hydrogen-terminated silicon (100)-(2×1) with singly capped dimer atoms and 0.8 × 10¹⁴ cm⁻² of bromine in place of hydrogen, recoil ejection of SiBr from the surface, kick along the outward normal to the group SiBr as a whole, which has 3 Si-Si bonds to the surface and whose Si lies 2.08 Å below the highest atom, 1.18 nm² cell at 0 K, one trajectory after a recoil of 19.06 eV, the departing fragment being the kicked atoms with any ligands that hung on them, less any that have broken away by r2SCAN molecular dynamics => greatest force pulling the departing fragment back 4.59 eV/Å, rise of the departing fragment at the greatest force 1.21 Å
amorphous SiO2 bearing OH, reconstructed and then loaded with 2.8 HCl per square nanometre, recoil ejection of Cl from the surface, kick along the outward normal to the Cl atom, which has no covalent bonds to the surface and lies 0.25 Å below the highest atom, 1.45 nm² cell at 0 K, one trajectory after a recoil of 1.915 eV, the departing fragment being the kicked atoms with any ligands that hung on them, less any that have broken away by r2SCAN molecular dynamics (remark: may be off, as the trajectory didn't conserve energy well; a learned potential made the glass) => greatest force pulling the departing fragment back 1.19 eV/Å, rise of the departing fragment at the greatest force 1.62 Å